DFT (r2SCAN) gives the LiSrIn₄ (121) surface (Immm) (remark: perhaps lowered by a distortion) a surface energy γ of 0.6 J m-2.